r2SCAN + transition-state theory with r2SCAN vibrations run on CoSi (P213), 0.2 at.% excess Co (remark: this method missed its lab check on diffusion in compounds; a lower path may exist) finished: Arrhenius activation energy at 300 °C of the net-transport (not tracer) diffusivity of Co = 1.72 eV, log10 of the net-transport (not tracer) diffusivity of Co in cm²/s at 100 °C = -28.8, log10 of the net-transport (not tracer) diffusivity of Co in cm²/s at 300 °C = -20.6, log10 of the net-transport (not tracer) diffusivity of Co in cm²/s at 400 °C = -18.4, prefactor of the net-transport (not tracer) diffusivity of Co = 3e-06 cm²/s, activation volume of the net-transport (not tracer) diffusivity of Co = 1.13 atomic volumes